Simulation summary

| Formula | Space group | Case | Theory | Remark | Result |
|---|---|---|---|---|---|
| C1 Cr4 S1 Zn2 | P-3m1 | - | MVS | not the ground state; doubtful | density of states within about 0.2 eV of the Fermi energy 0.727 states/eV per atom; spin polarisation of the electronic states near the Fermi level -4.17 %; largest local spin magnetic moment μ_spin 2.784 Bohr magnetons |
| In6N2P3As | P3m1 | - | hybrid DFT (HSE06) | - | calculated bandgap energy 0.00 eV |
| lanthanum indium bismuth selenide LaIn2BiSe4 | P2/m | - | DFT (r2SCAN) | doubtful: the gap is so narrow that the bands may be inverted | hole eff. mass (directional harmonic avg.) 0.331 m0 |
| thallium zinc fluoride Tl2ZnF4 | I4/mmm | (001) in-plane biaxial strain of -2% | DFT (r2SCAN) | - | median optical excitation energy 7.741 eV; E_strain 4.514 meV atom⁻¹; average in-plane normal stress (+ tensile, − compressive) -2.011 GPa |